Simulation summary

Formula	Symmetry	System	Method	Remark	Computed band gap [eV]
ZrRhCuSi2	I-4m2	(100) surface, 7.5 Å film	LDA	-	0.00
BiSb2GaTe6	P1	sheet, 2 layers	LDA	-	0.43
Gd2O3	-	(11-20) film, about 7 Å thick, with lanthanum in place of the outermost gadolinium	HSE06	-	3.56
monoclinic WMoS2Te2	P2/m	sheet, layer number N = 1	rVV10	-	1.04
ZrS	-	(100) film, thickness t ≈ 9 Å	PBEsol	-	0.00
Ti2Te3	C2/m	-	HISS	doubtful	0.24
hexagonal TaFeB (10-10) surface	P-62m	15.3 Å thick film	r²SCAN	-	0.00
orthorhombic WPt2 (001) surface	Cmcm	9.0 Å thick film	HSE03	-	0.00
tetragonal TiRu5Al4 (110) surface	P4/mmm	4.2 Å thick film	HISS	-	0.00
orthorhombic FeN2	Pnnm	-	r2SCAN+rVV10	-	0.00
tetragonal WNi3Zn2 (101) surface	P4/mmm	7.7 Å thick film	r²SCAN	-	0.00
tetragonal V3CoNi2 (101) surface	P4/mmm	9.8 Å thick film	HSE06	-	0.00
WTi3C4	I4/mmm	-	r2SCAN+SOC	-	0.00
Ti2ZnN MAX phase	-	-	HSE06	-	0.00
monoclinic In2AlSb3 (010) surface	Cm	11.5 Å thick film	HSE06	-	0.00
triclinic Ca2CrN3 (100) surface	P-1	4.7 Å thick film	HSE06	-	1.84